Computed values

SrCdO2 [P4/mmm] by PBEsol → V/N 14.9 Å³ per atom
AlN₂Y [P3m1], under 6 GPa by PET-OMAD-S (machine-learned potential) → min. optical phonon freq. at Γ (imag. as negative) 166.9 cm⁻¹